DD-r2SCAN gives substitutional silver on the zirconium site (Ag_Zr) in baddeleyite (ZrO2) (total spin moment of 1 μB in the 0 charge state and 0 μB in the -1 charge state) (remark: one charge is never the lowest (negative U); the same atoms are lower as another defect; such values missed their lab check) a vertical emission energy if radiative (electron capture at charge 0) of 3.02 eV and a vertical photoionization energy (electron release from charge -1) of 5.82 eV.